Computed values

Rh(CH2CHCH2)(CO)2_ads on rhodium (111) by r2SCAN+rVV10//rev-vdW-DF2 (remark: the same calculation in rev-vdW-DF2 missed its lab check; the slab's lower magnetic state isn't used) → adsorption energy (negative if bound) -3.78 eV, formation energy (against Rh(s), CH4(g), H2O(g) and H2(g)) 4.83 eV
gas-phase reaction TiF(NMe2)3 → Ti(NMe2)3 + F by a collision-limit estimate on PBE0-D3(BJ) (remark: not checked against measurements) → log10 of an upper bound on the high-pressure rate constant in s⁻¹ (200 °C) -49.0, log10 of an upper bound on the high-pressure rate constant in s⁻¹ (300 °C) -37.5, log10 of an upper bound on the high-pressure rate constant in s⁻¹ (400 °C) -29.3